DFT results

formula	symmetry	case	functional	remark	log10 of the equilibrium concentration of dissolved I in atoms per host atom at 100 °C	log10 of the equilibrium concentration of dissolved I in atoms per host atom at 400 °C	log10 of the equilibrium concentration of dissolved I in atoms per host atom at 800 °C
Ni₃Al	Pm3̄m, #221	I in an interstitial position, host Al forced off its site and replaced there by I, exposed to 1 bar I2 gas, compound formation suppressed	RPBE on rescaled r²SCAN geometries	not checked against measurements; run without spin, though r2SCAN would give the crystal moments; the lowest interstitial has a host atom off its site, which may take a high barrier to reach; in the undisturbed crystal it would dissolve less, bind to vacancies much more strongly and perhaps move faster; the small cell strains the interstitial, raising its energy	-86.1	-49.3	-32.1